In experiments on LaAs (Fm-3m), the bulk modulus is 92 GPa.
Task: estimate the PET-OMAD-S (machine-learned potential) result for NaCl-type LaAs.
Answer: K_0 75 GPa

Task: estimate the PET-OMat-S (machine-learned potential) result for ScBi2FeO6 (C2/m).
Answer: K_0 108 GPa